Computed values

crystal, space group, system, method, surface energy [J/m²]
Ti3Se(010) surface, Cmcm, film 9.4 angstroms in thickness, DFT-r2SCAN, 2.11
Mg2Ru2P(100) surface, P4/mbm, film 6.0 angstroms in thickness, DFT-PBEsol, 2.00